At the r2SCAN meta-GGA level, ordered AlP0.5As0.25Sb0.25 (R3m) (-1.5% equibiaxial strain in (0001)) shows a cell volume per atom of 22.6 A^3/atom.

At the GGA-PBEsol level, ordered Sn0.5Ge0.5Se0.5Te0.5 (R3m) (+1.5% equibiaxial strain in (0001)) shows a calculated energy gap of 0.21 eV.

At the GGA-PBEsol level, Sr3SiO (Imma) shows a bulk modulus B_0 of 51 GPa.

At the GGA-PBEsol level, AgZn2InSe4 (I-42m) ((001) in-plane biaxial strain of -4.5%, no out-of-plane cell relaxation) (remark: without LO-TO splitting) shows a top zone-centre optical mode of 251 cm-1.

According to HSE06 hybrid DFT, Mg2Pd3Sb (P-3m1) (+2.4% biaxial strain in the (0001) plane, other dimensions held) has a DOS within ~0.2 eV of E_F of 0.309 states/eV per atom and an avg. in-plane stress (+ = tension) of 5.186 GPa.

At the GGA-PBEsol level, Ca4Cu3AuGa2 (Cm) (-1% equibiaxial strain in (001)) (remark: without LO-TO splitting) shows a top zone-centre optical mode of 221 cm-1.

At the HSE06 hybrid DFT level, CsNaCdS2 (I-4m2) shows a calculated energy gap of 2.72 eV.

According to GGA-PBEsol, C40 tantalum disilicide has a phonon-induced electrical resistivity parallel to the basal plane at 300 K of 40.16 micro-ohm cm, a ρ_ph(300 K) along c of 22.41 micro-ohm cm, an electron-phonon coupling constant λ of 0.380 and an electron mean free path at 300 K of 7.649 nm. Measurements on it find a resistivity of 40.1 μΩ cm (CrSi2 type, single crystal, in the basal plane, 298 K) and a resistivity of 20.2 μΩ cm (CrSi2 type, single crystal, along c, 298 K).

According to HSE06 hybrid DFT, Rh2AuGe (P4/mmm) has a lowest optical phonon frequency at Γ (imaginary shown as negative) of 25.24 cm-1.

According to HSE06 hybrid DFT, ordered YAl0.5In0.5O3 (Cm) ((100) in-plane biaxial strain of -3%, no out-of-plane cell relaxation) has a lowest optical phonon frequency at Γ (imaginary shown as negative) of 91.49 cm-1.

According to PET-MAD-S 1.6 (machine-learned potential), BaCuAs2 (Cmcm) (-1.5% equibiaxial strain in (001)) has an energy difference ΔE with respect to the unstrained lattice of 3.793 meV per atom and an avg. in-plane stress (+ = tension) of -1.839 GPa.

At the GGA-PBEsol level, ordered In0.6Ga0.4P (I-4m2) shows a bulk modulus B_0 of 73 GPa.

At the r2SCAN+SOC level, ordered Mg0.25Zn0.5Cd0.25Te (Pm) shows a hole effective mass (harmonic mean over directions) of 0.242 mₑ and a ΔE_mix vs. Amm2 MgZn3Te4 and Amm2 MgCd3Te4 of 10.14 meV per atom.

According to GGA-PBEsol, ordered LaIrGe0.5Si0.5 (P4mm) has a heat of formation of -0.88 eV/atom.

At the mBJ level, Ba2LuAgO4 (P4/mmm) shows a hole effective mass (harmonic mean over directions) of 1.097 mₑ.

According to TASK, ordered Mg0.25Cd0.75S0.25Te0.75 (P3m1) has a hole effective mass (harmonic mean over directions) of 0.386 mₑ.

At the PET-OMAD-S (machine-learned potential) level, Na2InBiI6 (R3) shows a G_VRH of 3.93 GPa, an E_VRH of 10.75 GPa, a second-order elastic constant C11 of 17.53 GPa, a second-order elastic constant C12 of 10.76 GPa, a second-order elastic constant C13 of 11.78 GPa and a second-order elastic constant C33 of 17.89 GPa.

At the r2SCAN meta-GGA level, B3PAsSb (Cm) (+0.8% uniaxial strain along [100]) shows an energy difference ΔE with respect to the unstrained lattice of 0.885 meV per atom and a uniaxial stress (+ tensile, − compressive) of 2.553 GPa.

According to GGA-PBEsol, In2Al2N3As (Pm) (-3% equibiaxial strain in (001)) (remark: without LO-TO splitting) has a top zone-centre optical mode of 676 cm-1.

At the WC level, TiIrRhPt (Pmmm) (remark: doubtful: it includes the strain energy of another functional's geometry) shows a ΔE_mix vs. P4/mmm TiIrPt2 and P4/mmm TiIrRh2 of -39.52 meV per atom.

According to HSE06 hybrid DFT, BiAsOS2 (Ima2) has a calculated energy gap of 1.09 eV.

At the HSE06 hybrid DFT level, Co3Zn (P4/mmm) shows a lowest optical phonon frequency at Γ (imaginary shown as negative) of 132.9 cm-1.

According to evGW0@r2SCAN, Ti2PtNiGe2 (R3m) has a calculated energy gap of 1.10 eV.

According to r2SCAN meta-GGA, Zr3Ga (Pmmn) has a resistivity ρ at 300 K of 117.6 micro-ohm cm.